DFT results

layered hexagonal (held flat) AlN with Be on 4.17% of the cation sites and Hf on 4.17% of the cation sites (stress-free, one quasi-random Al44Be2Hf2N48 cell) was studied in r2SCAN+rVV10, where its mean Bader charge of Al equals 2.53 e, its mean Bader charge of Be equals 1.75 e, its mean Bader charge of Hf equals 2.35 e and its mean Bader charge of N equals -2.49 e.
Within r2SCAN+rVV10, beryllium- and silicon-codoped wurtzite AlN, with 25% and 25% of cation sites occupied, respectively (zero pressure, one Al24Be12Si12N48 SQS) is found to have a mean Bader charge of Al of 2.50 e, a mean Bader charge of Be of 1.73 e, a mean Bader charge of Si of 3.16 e and a mean Bader charge of N of -2.47 e.
Within r2SCAN+rVV10, beryllium- and titanium-codoped wurtzite AlN, with 25% and 25% of cation sites occupied, respectively (zero pressure, one Al24Be12Ti12N48 SQS) is found to have a mean Bader charge of Al of 2.50 e, a mean Bader charge of Be of 1.73 e, a mean Bader charge of Ti of 2.04 e and a mean Bader charge of N of -2.19 e.
Within r2SCAN+rVV10, wurtzite Al0.67Sc0.33N co-doped with Zn on 2.08% of cation sites and O on 2.08% of anion sites (zero pressure, one Al31Sc16ZnN47O SQS) is found to have a mean Bader charge of Al of 2.49 e, a mean Bader charge of Sc of 1.89 e, a mean Bader charge of Zn of 1.06 e, a mean Bader charge of N of -2.28 e and a mean Bader charge of O of -1.51 e.
Within r2SCAN+rVV10, rock salt AlN with Gd on 8.33% of the cation sites (stress-free, one quasi-random Al44Gd4N48 cell) is found to have a mean Bader charge of Al of 2.53 e, a mean Bader charge of Gd of 1.88 e and a mean Bader charge of N of -2.48 e.
Within r2SCAN+rVV10, magnesium- and germanium-codoped wurtzite AlN, with 12.5% and 12.5% of cation sites occupied, respectively (zero pressure, one Al36Mg6Ge6N48 SQS) is found to have a mean Bader charge of Al of 2.50 e, a mean Bader charge of Ge of 2.06 e, a mean Bader charge of Mg of 1.69 e and a mean Bader charge of N of -2.34 e.
zinc blende AlN with Mg on 8.33% of the cation sites and Zr on 8.33% of the cation sites (stress-free, one quasi-random Al40Mg4Zr4N48 cell) was studied in r2SCAN+rVV10, where its mean Bader charge of Al equals 2.49 e, its mean Bader charge of Zr equals 2.26 e, its mean Bader charge of Mg equals 1.69 e and its mean Bader charge of N equals -2.40 e.
Within r2SCAN+rVV10, rock salt Al0.75Sc0.25N with Gd on 16.7% of the cation sites (stress-free, one quasi-random Al28Sc12Gd8N48 cell) is found to have a mean Bader charge of Al of 2.50 e, a mean Bader charge of Sc of 1.89 e, a mean Bader charge of Gd of 1.87 e and a mean Bader charge of N of -2.24 e.